{"compound": "Si-Si + 2H complex at a regular bond near the Si4O5N2/Si(001) interface", "system": "0.1 Å into the a-Si4O5N2 from interface 2", "method": "HSE06 hybrid DFT", "remark": "one site in one model; the passivant doesn't stay bonded at the defect; the defect moves or rebonds away from this site; this method missed its lab check", "isotropic Si-29 hyperfine coupling constant of the atom with the largest spin density, charge state +1 [MHz]": -126.8}
{"compound": "H interstitial close to the Si(111)/Si3N4 interface", "system": "depth 2.4 Å in Si (interface 2), bonded to 1 Si in charge state +1 and to 1 Si in charge state -1", "method": "HSE06 hybrid DFT", "remark": "one site in one model; this method missed its lab check", "isotropic Si-29 hyperfine coupling constant of the atom with the largest spin density, charge state 0 [MHz]": -252.5}
{"compound": "(V_O + H) complex near the interface of a HfO2/SiO2 stack on a Si(001) substrate (model 2)", "system": "depth 0.0 Å in the Si, upper (001) face against SiO2, interface 1", "method": "HSE06 hybrid DFT", "remark": "one site in one model; this method missed its lab check", "isotropic Si-29 hyperfine coupling constant of the atom with the largest spin density, charge state 0 [MHz]": -313.2}
{"compound": "C vacancy near the interface of SiO2 on the polar faces of 4H-SiC (model 3)", "system": "SiC side of interface 1 between Si-face 4H-SiC(0001) and SiO2, depth 6.4 Å, site with bonds to 4 Si", "method": "HSE06 hybrid DFT", "remark": "one site in one model; this method missed its lab check", "isotropic Si-29 hyperfine coupling constant of the atom with the largest spin density, charge state -1 [MHz]": -353.3}